orthorhombic Lu2S3 (space group Pnma, #62) by DFT-r2SCAN => mean atoms-in-molecules (AIM) charge on Lu 1.98 e, mean atoms-in-molecules (AIM) charge on S -1.32 e
orthorhombic Ba3Au4Ga4 (space group Immm, #71) by DFT-r2SCAN => mean atoms-in-molecules (AIM) charge on Ba 1.29 e, mean atoms-in-molecules (AIM) charge on Au -1.10 e, mean atoms-in-molecules (AIM) charge on Ga 0.13 e
monoclinic C7H6O4S3 (space group P21/c, #14) by r²SCAN+rVV10 => mean atoms-in-molecules (AIM) charge on C 0.46 e, mean atoms-in-molecules (AIM) charge on H 0.08 e, mean atoms-in-molecules (AIM) charge on O -1.18 e, mean atoms-in-molecules (AIM) charge on S 0.34 e
rhombohedral Sc2Ni15Cu2 (space group R-3m, #166) by DFT-r2SCAN => mean atoms-in-molecules (AIM) charge on Sc 1.70 e, mean atoms-in-molecules (AIM) charge on Ni -0.23 e, mean atoms-in-molecules (AIM) charge on Cu 0.03 e
tetragonal ZrPd9Au2 (space group P4/mmm, #123) by DFT-r2SCAN => mean atoms-in-molecules (AIM) charge on Zr 1.84 e, mean atoms-in-molecules (AIM) charge on Pd -0.17 e, mean atoms-in-molecules (AIM) charge on Au -0.17 e
rhombohedral Y2Mn2Co15 (space group R-3m, #166) by DFT-r2SCAN => mean atoms-in-molecules (AIM) charge on Y 1.69 e, mean atoms-in-molecules (AIM) charge on Mn 0.48 e, mean atoms-in-molecules (AIM) charge on Co -0.29 e
tetragonal Mg3ZrZn4 (space group P4/mmm, #123) by DFT-r2SCAN => mean atoms-in-molecules (AIM) charge on Mg 1.54 e, mean atoms-in-molecules (AIM) charge on Zr 1.10 e, mean atoms-in-molecules (AIM) charge on Zn -1.43 e
Y8Mg2In (space group C2/m) by DFT-r2SCAN => mean atoms-in-molecules (AIM) charge on Y 0.57 e, mean atoms-in-molecules (AIM) charge on Mg -1.09 e, mean atoms-in-molecules (AIM) charge on In -2.35 e
tetragonal ordered MgTe0.2Se0.8 (space group I-4m2, #119) by r²SCAN+rVV10 => mean atoms-in-molecules (AIM) charge on Mg 1.64 e, mean atoms-in-molecules (AIM) charge on Te -1.60 e, mean atoms-in-molecules (AIM) charge on Se -1.65 e
monoclinic Rb2DyYTe4 (space group P2/m, #10) by r²SCAN+rVV10 => mean atoms-in-molecules (AIM) charge on Rb 0.78 e, mean atoms-in-molecules (AIM) charge on Dy 1.80 e, mean atoms-in-molecules (AIM) charge on Y 1.89 e, mean atoms-in-molecules (AIM) charge on Te -1.31 e
orthorhombic Sc2FeC2 (space group Pnma, #62) by DFT-r2SCAN => mean atoms-in-molecules (AIM) charge on Sc 1.63 e, mean atoms-in-molecules (AIM) charge on Fe 0.15 e, mean atoms-in-molecules (AIM) charge on C -1.71 e
orthorhombic LiCaTa2O6F (space group Imma, #74) by DFT-r2SCAN => mean atoms-in-molecules (AIM) charge on Li 0.95 e, mean atoms-in-molecules (AIM) charge on Ca 1.68 e, mean atoms-in-molecules (AIM) charge on Ta 3.08 e, mean atoms-in-molecules (AIM) charge on O -1.32 e, mean atoms-in-molecules (AIM) charge on F -0.88 e
monoclinic CuMo2SbO8 (space group C2/c, #15) by DFT-r2SCAN => mean atoms-in-molecules (AIM) charge on Cu 1.09 e, mean atoms-in-molecules (AIM) charge on Mo 2.76 e, mean atoms-in-molecules (AIM) charge on Sb 2.03 e, mean atoms-in-molecules (AIM) charge on O -1.08 e
Ca2Zn3 (space group Cmcm) by DFT-r2SCAN => mean atoms-in-molecules (AIM) charge on Ca 1.34 e, mean atoms-in-molecules (AIM) charge on Zn -0.89 e
ZrVCo (space group Amm2) by DFT-r2SCAN => mean atoms-in-molecules (AIM) charge on Zr 1.23 e, mean atoms-in-molecules (AIM) charge on V 0.02 e, mean atoms-in-molecules (AIM) charge on Co -1.25 e
orthorhombic Nb5Mo (space group Cmmm, #65) by DFT-r2SCAN => mean atoms-in-molecules (AIM) charge on Nb 0.14 e, mean atoms-in-molecules (AIM) charge on Mo -0.69 e
hexagonal FrMgBr3 (space group P63/mmc, #194) by r²SCAN+rVV10 => mean atoms-in-molecules (AIM) charge on Fr 0.87 e, mean atoms-in-molecules (AIM) charge on Mg 1.71 e, mean atoms-in-molecules (AIM) charge on Br -0.86 e
hexagonal Y2CoSi3 (space group P6/mmm, #191) by DFT-r2SCAN => mean atoms-in-molecules (AIM) charge on Y 1.70 e, mean atoms-in-molecules (AIM) charge on Co -1.01 e, mean atoms-in-molecules (AIM) charge on Si -0.80 e
triclinic C13H15Cl4N3O2Sn (space group P-1, #2) by r²SCAN+rVV10 => mean atoms-in-molecules (AIM) charge on N -1.35 e, mean atoms-in-molecules (AIM) charge on H 0.13 e, mean atoms-in-molecules (AIM) charge on Sn 2.25 e, mean atoms-in-molecules (AIM) charge on C 0.38 e, mean atoms-in-molecules (AIM) charge on O -1.24 e, mean atoms-in-molecules (AIM) charge on Cl -0.63 e
Na2Bi(CO3)(PO4) (space group P21/m) by DFT-r2SCAN => mean atoms-in-molecules (AIM) charge on Na 0.90 e, mean atoms-in-molecules (AIM) charge on Bi 2.03 e, mean atoms-in-molecules (AIM) charge on C 2.35 e, mean atoms-in-molecules (AIM) charge on P 3.85 e, mean atoms-in-molecules (AIM) charge on O -1.43 e
K2TcI4Br2 (space group C2/m) by r²SCAN+rVV10 => mean atoms-in-molecules (AIM) charge on K 0.86 e, mean atoms-in-molecules (AIM) charge on Tc 1.17 e, mean atoms-in-molecules (AIM) charge on I -0.45 e, mean atoms-in-molecules (AIM) charge on Br -0.55 e
MnTi(BO3)2 (space group R-3) by r²SCAN+U => mean atoms-in-molecules (AIM) charge on Mn 1.62 e, mean atoms-in-molecules (AIM) charge on Ti 2.46 e, mean atoms-in-molecules (AIM) charge on B 2.42 e, mean atoms-in-molecules (AIM) charge on O -1.49 e
monoclinic Sn4SiTe6 (space group Cc, #9) by r²SCAN+rVV10 => mean atoms-in-molecules (AIM) charge on Sn 0.67 e, mean atoms-in-molecules (AIM) charge on Si 0.89 e, mean atoms-in-molecules (AIM) charge on Te -0.60 e
rhombohedral K2GeTeO6 (space group R3, #146) by DFT-r2SCAN => mean atoms-in-molecules (AIM) charge on K 0.86 e, mean atoms-in-molecules (AIM) charge on Ge 2.51 e, mean atoms-in-molecules (AIM) charge on Te 3.37 e, mean atoms-in-molecules (AIM) charge on O -1.27 e
monoclinic Cs2Pt(CN)4Cl2 (space group C2/c, #15) by DFT-r2SCAN => mean atoms-in-molecules (AIM) charge on Cs 0.91 e, mean atoms-in-molecules (AIM) charge on Pt 1.07 e, mean atoms-in-molecules (AIM) charge on C 0.87 e, mean atoms-in-molecules (AIM) charge on N -1.38 e, mean atoms-in-molecules (AIM) charge on Cl -0.43 e
half-Heusler DyAuPb by DFT-r2SCAN => mean atoms-in-molecules (AIM) charge on Dy 1.67 e, mean atoms-in-molecules (AIM) charge on Au -1.38 e, mean atoms-in-molecules (AIM) charge on Pb -0.29 e
triclinic C28H28Cl6Fe2N4O2S2 (space group P-1, #2) by r²SCAN+rVV10 => mean atoms-in-molecules (AIM) charge on N -1.30 e, mean atoms-in-molecules (AIM) charge on H 0.15 e, mean atoms-in-molecules (AIM) charge on Fe 0.84 e, mean atoms-in-molecules (AIM) charge on C 0.11 e, mean atoms-in-molecules (AIM) charge on O -1.23 e, mean atoms-in-molecules (AIM) charge on S -0.03 e
orthorhombic K2Be(C2O4)2 (space group Pnma, #62) by DFT-r2SCAN => mean atoms-in-molecules (AIM) charge on K 0.90 e, mean atoms-in-molecules (AIM) charge on Be 1.75 e, mean atoms-in-molecules (AIM) charge on C 1.75 e, mean atoms-in-molecules (AIM) charge on O -1.32 e
monoclinic MnSn3(PO4)4 (space group Pm, #6) by r²SCAN+U => mean atoms-in-molecules (AIM) charge on Mn 1.63 e, mean atoms-in-molecules (AIM) charge on Sn 2.33 e, mean atoms-in-molecules (AIM) charge on P 3.86 e, mean atoms-in-molecules (AIM) charge on O -1.50 e
orthorhombic Ca2CoIr2 (space group Immm, #71) by DFT-r2SCAN => mean atoms-in-molecules (AIM) charge on Ca 1.36 e, mean atoms-in-molecules (AIM) charge on Co -0.03 e, mean atoms-in-molecules (AIM) charge on Ir -1.34 e
tetragonal K2MgCl4 (space group I4/mmm, #139) by r²SCAN+rVV10 => mean atoms-in-molecules (AIM) charge on K 0.88 e, mean atoms-in-molecules (AIM) charge on Mg 1.74 e, mean atoms-in-molecules (AIM) charge on Cl -0.87 e
trigonal TlTaO3 (space group P-31c, #163) by r²SCAN+rVV10 => mean atoms-in-molecules (AIM) charge on Tl 0.79 e, mean atoms-in-molecules (AIM) charge on Ta 3.00 e, mean atoms-in-molecules (AIM) charge on O -1.26 e